Simulation summary

| Formula | System | Method | Remark | Result |
|---|---|---|---|---|
| amorphous In-Zn-O with In:Zn = 2:1 | In atom (bonded to 6 O at 2.10 to 2.54 Å), defect-free quenched configuration #5 | r2SCAN with semicore states | such values missed their lab check, which had only other elements; a learned potential made the glass | nuclear quadrupole interaction constant C_Q(¹¹⁵In) 174 MHz |
| amorphous In-Zn-O with In:Zn = 5:1 | In atom (with a share of the trapped electrons; neighbours O at 2.04, 2.09 and 2.11 Å; nearest metal In at 2.88 Å; 1.65 Å from the defect) at an O vacancy (charge 0; the missing O was bonded to 3 In; nearest metals In at 1.6 Å, In at 1.7 Å, In at 2.0 Å and In at 3.8 Å) | LAK on r2SCAN geometries | such values missed their lab check, which had only other elements; a learned potential made the glass | nuclear quadrupole interaction constant C_Q(¹¹⁵In) -151 MHz; electric field gradient asymmetry parameter 0.16 |